A Zn atom (neighbours O at 1.89 and 1.98 Å; H at 1.69 and 1.73 Å; nearest metal Zn at 2.95 Å; 1.69 Å from the defect) at an O vacancy holding two H (charge 0; as two H on metals; the missing O was bonded to 1 Ga and 2 Zn; nearest metals Zn at 1.7 Å, Ga at 2.2 Å, Zn at 2.6 Å, Zn at 3.3 Å and Ga at 3.7 Å) in amorphous InGaZnO4 with a low mass density of 5.53 g cm⁻³ was studied in DFT (r2SCAN) (remark: not checked against measurements; a learned potential made the glass; includes a lasting rearrangement of the glass; with the core hole its sign may differ), where its initial-state chemical shift of the Zn 1s binding energy from its mean in the defect-free film equals 0.53 eV and its Zn 1s binding energy shift in the initial-state approximation, relative to the same atom without the defect equals 0.45 eV.
the gas-phase dissociation TaF5(PH3) → TaF5 + PH3 was studied in B2GP-PLYP-D3(BJ)//ωB97X-D3(BJ) (remark: not checked against measurements), where its BDE(0 K) equals 0.69 eV.